{"formula": "pristine W(110)", "case": "reaction HfCl4 → HfCl3* + Cl* at a full inhibitor layer of benzotriazole (bound by benzotriazole → C6H5N3*; 2.0 per nm²), less one molecule per cell,, A = 1.48 nm² per cell", "xc": "r2SCAN+rVV10", "reacting Hf-Cl distance at the transition state [Å]": 3.30, "reacting Cl-W distance at the transition state [Å]": 2.51}
{"formula": "wurtzite AlN with Mg on 16.7% of the cation sites and Hf on 16.7% of the cation sites", "case": "(0001) film at +3% biaxial strain, one quasi-random Al32Mg8Hf8N48 cell, single domain", "xc": "LDA", "remark": "not checked against measurements", "piezoelectric stress constant e33 [C m⁻²]": 3.91, "piezoelectric stress constant e31 [C m⁻²]": -0.73, "piezoelectric stress constant e15 [C m⁻²]": -0.12, "effective e31 of a clamped film [C m⁻²]": -4.57}
{"formula": "α-alumina", "sg": "R3̄c", "case": "N_O–Cuᵢ center, lowest-energy configuration for each charge state", "xc": "HSE06", "remark": "the supercell may bias an open shell's anisotropy; not checked against measurements", "dE_f/dε_∥ ((001) biaxial strain, tension positive, charge state +1, EF = E_VBM) [meV/%]": -72, "dE_f/dε for uniaxial stress ∥ [100] (ε > 0 in tension, q = +1, EF = E_VBM, min. over orientations) [meV/%]": -46, "max. dE_f/dε over orientations (uniaxial stress ∥ [100], tensile ε > 0, q = +1, EF = E_VBM) [meV/%]": 1}
{"formula": "amorphous In-Ga-Zn oxide (In:Ga:Zn = 10:1:1)", "case": "O atom (bonded to 3 In and 1 Zn; 3.66 Å from the defect) at interstitial H (charge +1; as a hydroxyl; nearest metals In at 2.6 Å, In at 2.6 Å, Ga at 2.7 Å, In at 3.1 Å and Zn at 3.2 Å)", "xc": "HSE06 on r2SCAN geometries", "remark": "such values missed their lab check; a learned potential made the glass; the sign means little, as η is near 1", "nuclear quadrupole coupling constant C_Q of ¹⁷O [MHz]": 1.96}
{"formula": "amorphous Si₃N₄ surface with 4.3 NH₂ nm⁻² and 4.3 NH nm⁻²", "case": "reaction N-H* + MoOF4 → N-MoOF3* + HF at a full inhibitor layer of acetylacetone (enol) (bound by Hacac + NH2* → C5H7O2* + NH3; 3.4 per nm²), less one molecule per cell,, A = 1.16 nm² per cell", "xc": "HSE06-D3(BJ)//r2SCAN+rVV10", "remark": "not checked against measurements; its edge-sharing tetrahedra may be unusually reactive; one patch of a glass that a learned potential made; the slab has a lower form", "ΔE‡ relative to the separated reactants [eV]": 0.68, "surface reaction barrier starting from the adsorbed state [eV]": 1.82, "inhibitor-induced shift in transition-state energy (inhibited minus uninhibited surface, each at its best site) [eV]": 1.53, "ΔEr for non-interacting reactants going to non-interacting products [eV]": -0.17}
{"formula": "the reaction Ir(CH3C(O)CC(CH3)O)(acac)* → Ir(acac)* + CH3C(O)CC(CH3)O* on Ir(211)", "case": "acac: acetylacetonate", "xc": "r2SCAN+rVV10//rev-vdW-DF2", "remark": "this method puts whole depositions too far uphill", "ΔrE for separately adsorbed species [eV]": -0.26}
{"formula": "bare C54-phase TiSi₂(001)", "case": "N atom (bonded to H, C and N, and to Ti of the surface) of intact adsorbed benzotriazole, adsorbate coverage of 0.64 per nm²", "xc": "PBEsol ΔSCF on r2SCAN+rVV10 geometries", "remark": "not checked against measurements; the thin slab distorts; the surface is metastable, as it has a lower form", "core-level N 1s binding-energy shift (relative to N bonded to H, C and N in gaseous benzotriazole, after adding the adsorbate-free surface's work function) [eV]": -2.36}
{"formula": "ordered Hf₀.₅Zr₀.₅O₂", "sg": "Pc", "case": "V_Zr, N↑ − N↓ equivalent to 1 μB at q = -3 and 0 μB at q = -4, higher-lying local minimum at q = -4", "xc": "HSE06", "remark": "one charge is never the lowest (negative U); such values missed their lab check", "E_rel (q = -3, from the q = -4 geometry) [eV]": 1.37, "Huang–Rhys factor in charge state -3, starting from the geometry of charge state -4": 38, "effective phonon energy at charge -3, -3/-4 configuration coordinate [meV]": 31, "E_rel (q = -4, from the q = -3 geometry) [eV]": 1.71, "Huang–Rhys factor in charge state -4, starting from the geometry of charge state -3": 46, "effective phonon energy at charge -4, -3/-4 configuration coordinate [meV]": 33}
{"formula": "(100) face of Si₀.₅Ge₀.₅, 2×1 reconstructed and covered with one hydrogen per dimer atom, after gaining 1.6 HF units per square nanometer", "case": "recoil ejection of SiF2 from the surface, kick along the outward normal to the group SiF2 as a whole, which has 1 Si-Si and 1 Si-Ge bonds to the surface and whose Si lies 1.45 Å below the highest atom, 1.22 nm² cell at 0 K, one trajectory after a recoil of 4.909 eV", "xc": "r2SCAN molecular dynamics", "greatest atomic displacement in the substrate at the instant the recoiling SiF₂ escapes [Å]": 0.80}
{"formula": "amorphous In2O3", "case": "In atom (bonded to 6 O; 2.62 Å from the defect) at an O vacancy holding two H (charge +2; as one H on metal and a hydroxyl; the missing O was bonded to 4 In; nearest metals In at 2.0 Å, In at 2.3 Å, In at 2.4 Å, In at 3.0 Å and In at 3.7 Å)", "xc": "r2SCAN", "remark": "not checked against measurements; a learned potential made the glass; without the cell's charged background, about 0.2 eV higher per unit of positive charge; with the core hole its sign may differ", "In 1s BE shift (initial state only) vs. mean In BE of the defect-free film [eV]": 0.39, "initial-state In 1s core-level shift (CLS) from the same atom's binding energy in the pristine structure [eV]": 0.39}
{"formula": "gas-phase dissociation LaMe3⁺ → LaMe2 + CH3⁺", "xc": "ωB97M-V//ωB97X-D3(BJ)", "remark": "not checked against measurements", "dissociation energy D_0 [eV]": 5.24}
{"formula": "atomic Cl on AlN(0001) with NH₂ on 75% and NH₃ on 25% of the top Al atoms", "case": "1.00 adsorbates per nm²", "xc": "RPBE-D3//r2SCAN+rVV10", "remark": "not checked against measurements; the slab has an unscreened polarization field", "adsorption energy (negative if bound) [eV]": -1.37, "adsorption energy E_ads, with ½ E(Cl₂) as the adsorbate reference [eV]": -0.07}